DFT results

Task: estimate the WC result for YNi<sub>2</sub>Zn (R-3m, #166).
Answer: computed band gap 0.00 eV